First-principles data

r2SCAN+rVV10 run on Be4MgS5(10-1) surface (No. 4) finished: surface formation energy = 0.7 J m⁻²
DFT (r2SCAN) run on C3Hf2W (No. 166) finished: bulk elastic modulus = 289 GPa
DFT (r2SCAN) run on Al3AsSiTe7Zn2(101) surface (No. 6) finished: surface formation energy = 0.4 J m⁻²
DFT (r2SCAN) run on O8PoTh3(0001) surface (No. 166) finished: surface formation energy = 0.8 J m⁻²
r2SCAN+rVV10 run on GeSb4Se4 (No. 164) finished: theoretical density = 5.93 g/cm³, signed distance to the hull of all other phases (positive above) = 35 meV atom⁻¹, cohesive energy = 3.06 eV/atom, total DOS at the Fermi energy = 0.01 per eV per atom
DFT (r2SCAN) run on CRu3Tc2(0001) surface (No. 187) finished: surface formation energy = 2.8 J m⁻²
anisotropic Eliashberg theory in r2SCAN run on AgIr3O8 (No. 12) finished: anisotropic Eliashberg Tc (r2SCAN) = 0.0 K
DFT (r2SCAN) run on Gd2O9W2(010) surface (No. 14) finished: surface formation energy = 0.9 J m⁻²
DFT (r2SCAN) run on ZnGa2GeN4 (Pmn21), temperature: 300 finished: κL along c at 300 K (r2SCAN-BTE) = 96.86 W/(m·K)
DFT-PBEsol run on AcHg2 (No. 74) finished: theoretical density = 12.55 g/cm³, total DOS at the Fermi energy = 0.89 per eV per atom
DFT (r2SCAN) run on Au9RhY5 (No. 8) finished: phonon-limited resistivity at 300 K along the most conductive direction (r2SCAN) = 22.14 μΩ·cm, resistivity anisotropy ρ_max/ρ_min (r2SCAN) = 1.46, phonon-limited resistivity at 77 K from the Ziman formula (r2SCAN) = 5.46 μΩ·cm, temperature coefficient of the phonon-limited resistivity at 300 K in r2SCAN = 0.344 % per K, Drude momentum relaxation time at T = 300 K calculated with r²SCAN = 16.2 fs, plasma energy ħω_p (r2SCAN) = 3.43 eV
DFT (r2SCAN) run on BCdNaS3(001) surface (No. 9) finished: surface formation energy = 0.3 J m⁻²